r²SCAN predicts that a neutral Hf interstitial in Hf4ZrC5 (C2/m) (30-atom cell) has an average DOS within approximately ±0.4 eV of the Fermi level of 0.204 states/eV per atom. LDA predicts that a nanosheet of SnGeTe3Se (remark: doubtful: it includes the strain energy of another functional's geometry) has an enthalpy of mixing from the two-dimensional end members SnGeSe4 and SnGeTe4 of the same structure type of 15.35 meV atom⁻¹. HSE06@PBE gives Zn4TeSe3 (P-43m) a theoretical largest energy gap near the Fermi level of 1.829 eV and a theoretical energy of the lowest unoccupied state relative to the highest occupied state of 1.829 eV. optB86b-vdW predicts that a (100) film of MnAlGe (about 8 Å thick, with Cr for the outermost Mn) has a work function φ of 4.65 eV. GGA-PBEsol gives the (001) face of nickel tungsten oxide (P2/c) (4.9 Å film) a specific surface energy of 1.15 J/m^2. GGA-PBEsol predicts that a neutral vacancy on the Sr sublattice in Na2Sr2CS (P-6) (36-atom cell, from the pure elements) (remark: doubtful) has a formation energy of 1.24 eV. RPBE predicts that a neutral Na vacancy in NaSbO3 (Fd-3m) (40-atom cell) has a M_tot per cell of 1 Bohr magnetons and a largest local magnetic moment (spin contribution) of 0.085 Bohr magnetons. SevenNet-0 (machine-learned potential) predicts that HfTiN2 (P-6m2) has a B_0 of 279 GPa. rigid-ion Morse (force field) gives Sr3Zr2SnO9 (Cmmm) a mean atomic volume of 14.1 Å3/atom. r2SCAN+D3(BJ)-ATM predicts that the (10-10) face of Al6As5P (P31m) (12.1 Å film) has a CBM depth below vacuum of 3.72 eV. PET-MAD-S 1.6 (machine-learned potential) predicts that a neutral vacancy on the Ti sublattice (next to 3 C and 3 N) in Ti2CN (R-3m) (32-atom cell, from the pure elements) has a formation energy of 6.13 eV. PET-OMat-S (machine-learned potential) predicts that Ag-site Cd (next to 1 Ag, 7 Cu and 4 Sn) in AuAg3Cu8Sn4 (Cm) (1 in 6) has a substitutional energy of 0.24 eV. SevenNet-0 (machine-learned potential) predicts that a sheet of SbGaSe2Te (R3m) (2 layers) (remark: doubtful: it includes the strain energy of another functional's geometry) has a cleaving energy of -0.16 J/m^2. HSE gives CsK3S6 (Cm) a theoretical bandgap of 2.50 eV. LDA gives a neutral vacancy on the Ge sublattice (site 5 of 9) in Ge9Si (Cm) (30-atom cell) (remark: doubtful) a M_tot per cell of 0.000 Bohr magnetons. GGA-PBEsol gives B2 NiMn (Pm-3m) a magnetic moment of 2.15 Bohr magnetons per atom. r²SCAN gives F substituting for N (site 1 of 3) in Ti6CN5 (P-1) (1 in 10) a substitutional energy of -0.22 eV. HSE gives the (110) face of α-caesium chloride (11.2 Å film) an ionization potential of 6.33 eV. In experiments on CsCl (Pm-3m), the ionisation energy is 7.71 eV (photoelectric threshold). HSE06+D3(BJ)-ATM gives a neutral vacancy on the O sublattice (site 5 of 8) in Al2TaVO8 (Cm) (36-atom cell) a theoretical energy of the lowest unoccupied state relative to the highest occupied state of 2.252 eV, a M_tot per cell of 2 Bohr magnetons and a largest local magnetic moment (spin contribution) of 0.709 Bohr magnetons. LDA predicts that P-site Te in Al3NPAs (P3m1) (1 in 4) (remark: doubtful: it includes the strain energy of another functional's geometry) has a substitutional energy of 1.46 eV. PET-OMAD-S (machine-learned potential) gives the (11-20) face of Ag2GaSn (P-6m2) (8.1 Å film) a specific surface energy of 0.46 J/m^2. rev-vdW-DF2 predicts that the (100) face of hafnium(IV) oxide (P4_2/nmc) (7.1 Å film) has a CBM depth below vacuum of 2.39 eV. Experimentally, HfO2 (phase not stated) has an electron affinity of 2.7 eV. GGA-PBE predicts that the (11-20) face of Zr3NbC4 (R-3m) (4.9 Å film) has an average DOS within approximately ±0.2 eV of the Fermi level of 0.445 states/eV per atom. SevenNet-0 (machine-learned potential) gives HfZrMo3W (R3m) a B_0 of 200 GPa. GGA-PBEsol gives the (10-10) face of hcp lanthanum metal (P6_3/mmc) (15.9 Å film) (remark: doubtful: the k-mesh, or the interpolation on it, may be too coarse) a work function φ of 3.03 eV. As measured, La (A3 (hexagonal), P63/mmc) has a work function of 3.3 eV (thermionic emission). WC gives Al3Ga3As4P2 (Cm) a theoretical bandgap of 1.27 eV. GGA-PBE predicts that a neutral V-on-Nb antisite (site 4 of 4) in Ta3Nb4VN8 (Cm) (32-atom cell, from the pure elements) (remark: doubtful: it includes the strain energy of another functional's geometry) has a formation energy of 0.26 eV. GGA-PBEsol predicts that the (11-20) face of greenockite (cadmium monosulfide) (12.4 Å film) has a specific surface energy of 0.39 J/m^2. LAK gives S substituting for N (site 2 of 2) in beta-Si3N4 (P63/m) (1 in 24) (remark: doubtful: it includes the strain energy of another functional's geometry) a substitutional energy of 6.55 eV. GGA-PBEsol gives a neutral vacancy on the Zn sublattice (site 5 of 5) in Cd5Zn5S2Te8 (P1) (40-atom cell) an average displacement of first-nearest-neighbor atoms away from the defect site of -0.203 Å and a largest atomic shift in the host crystal of 0.412 Å. LDA predicts that a neutral Ta interstitial in TiTaC (Imma) (24-atom cell, from the pure elements) (remark: doubtful: it includes the strain energy of another functional's geometry) has a formation energy of 7.35 eV. LDA gives neutral C on the Si site (site 2 of 4) in SnSi4C5 (R3m) (30-atom cell, from the pure elements) (remark: doubtful: it includes the strain energy of another functional's geometry) a formation energy of 4.50 eV.